Calculated properties

HfCo6Ge6 (P6/mmm, no. 191), [11-20] axis strained uniaxially by -1% / GGA-PBEsol / density of states within about 0.4 eV of the Fermi energy: 0.697 states/eV per atom / strain energy per atom: 1.163 meV/atom / tension-positive uniaxial stress: -2.897 GPa
RuCo3NiSi10 (Cm, no. 8), [010] axis strained uniaxially by -2% / GGA-PBEsol / density of states within about 0.4 eV of the Fermi energy: 0.348 states/eV per atom / strain energy per atom: 2.524 meV/atom / tension-positive uniaxial stress: -3.017 GPa
La2RhIn8 (P4/mmm, no. 123) / r²SCAN / density of states within about 0.4 eV of the Fermi energy: 0.396 states/eV per atom
CuO (copper monoxide) (P4/nmm, no. 129) / rev-vdW-DF2 / density of states within about 0.4 eV of the Fermi energy: 0.483 states/eV per atom / max. Γ phonon freq. (computed cell): 581.9 1/cm
RuPtAg2Al8 (C2, no. 5), cell parameters taken from RuPtCu2Al8 / GGA-PBEsol / density of states within about 0.4 eV of the Fermi energy: 0.425 states/eV per atom
VTa2C3 (P-3m1), on the lattice of HfTa2C3 / r²SCAN / density of states within about 0.4 eV of the Fermi energy: 0.446 states/eV per atom
MgAgN (Pnma, no. 62), uniaxial [100] strain of +1.6%, laterally clamped / GGA-PBEsol / density of states within about 0.4 eV of the Fermi energy: 0.171 states/eV per atom / strain energy per atom: 1.418 meV/atom / tension-positive uniaxial stress: 2.319 GPa
CdCoO2 (P-4m2, no. 115) / GGA-PBE (remark: doubtful) / density of states within about 0.4 eV of the Fermi energy: 0.484 states/eV per atom